Within PBEsol on HSE06 geometries, a pair made of substitutional N on the O site and substitutional F on the O site in ordered Hf0.5Zr0.5O2 [Pc] (polar orthorhombic phase, Hf and Zr in alternate (001) planes, charge -1, spin 1/2, on the O site with 1 Hf and 2 Zr at a mean 2.11 Å and the O site with 2 Hf and 2 Zr at a mean 2.19 Å, about C1 symmetry, nucleus: Zr with 7 O at 2.08 to 2.21 Å, 3.31 Å from the atom with the most spin) (remark: hardly checked against measurements for such a metal; the orbital term is left out, and may be large; the isotropic part lacks core polarization) is found to have an axial ⁹¹Zr hyperfine coupling b (A∥ = a + 2b) of -4.79 MHz.

Ti on Zr's site next to Y on Zr's site in monoclinic ZrO2 [P21/c] (charge 0, spin 1/2, about C1 symmetry, nucleus: Zr with 7 O at 2.01 to 2.35 Å, 2.19 Å from the atom with the most spin) was studied in r2SCAN on HSE06 geometries (remark: a lower, rearranged state exists; the isotropic part lacks core polarization; in a test radical the isotropic part was over 25% off the all-electron value), where its axial ⁹¹Zr hyperfine coupling b (A∥ = a + 2b) equals -0.73 MHz.